m-HfO2, Zr-for-Hf substitution (ZrHf), charge 0, atom: Hf with 7 O at 2.04 to 2.25 Å, 4.0 Å from the defect | HSE06 ΔSCF on r²SCAN geometries (remark: such values missed their lab check, which had only other elements; the frozen core may make Hf's shifts 10 to 20% too large) | Hf 4f core-level shift (CLS) referenced to the ideal bulk crystal: -0.01 eV
monoclinic HfO2(010) between W(110) electrodes with 5.6 more O per nm², Hf atom (bonded to 6 O at 2.01 to 2.30 Å and 1 N at 2.26 Å; bonded to the added N; 2.7 Å into the monoclinic HfO2(010) from the electrode's outer plane) at interstitial N (1.7 Å into the monoclinic HfO2(010) from the electrode's outer plane) in a stack | LAK ΔSCF on r²SCAN geometries (remark: atoms' shifts narrowly missed their lab check; one small model of the interface; atoms move off their sites; a final state screened by an electron from the metal, up to 1 eV under the poorly screened one; the shift's zero is unsure by a few tenths of an eV; the frozen core made Hf's shifts 21% too large in test molecules) | Hf 4f binding energy shift referenced to the average in defect-free monoclinic HfO2(010) at 3–5.5 Å from the metal: -0.84 eV
amorphous SiO2 with a monoclinic HfO2(001) overlayer, Hf atom (bonded to 5 O at 2.05 to 2.23 Å and 1 Si at 2.75 Å; 2.0 Å from the defect's centre; 1.2 Å into the monoclinic HfO2 from the interface) at an O vacancy (charge -1; spin moment 1 μB; 0.5 Å into the monoclinic HfO2 from the interface) in a stack | HSE06 ΔSCF (remark: atoms' shifts narrowly missed their lab check; one small model of the interface; the mean of any spin-split line; includes a move of the unpaired electrons, which photoemission may not show; the frozen core made Hf's shifts 21% too large in test molecules) | shift in the hafnium 4f binding energy from its average in the interior of the monoclinic HfO2 in the structure without the defect: -1.56 eV
TiN(001)/a-HfO2/TiN(001) (+5.2 O/nm²), Hf atom (bonded to 6 O at 1.97 to 2.33 Å and 1 N at 2.54 Å; 2.5 Å into the amorphous HfO2 from the electrode's outer plane) in a stack | PBEsol ΔSCF on r²SCAN geometries (remark: atoms' shifts narrowly missed their lab check; one small model of the interface; the stack has a lower, rebuilt form; the shift's zero is unsure by a few tenths of an eV; the frozen core made Hf's shifts 21% too large in test molecules) | Hf 4f CLS vs. mean BE in a-HfO2 at 3–5.5 Å from the metal: -0.41 eV | initial-state Hf 4f core-level BE shift (zero at the mean line 3–5.5 Å from the metal in amorphous HfO2): -0.29 eV | electronic relaxation contribution to the Hf 4f BE shift vs. the average over hafnium atoms 3 to 5.5 Å from the metal in amorphous HfO2: -0.12 eV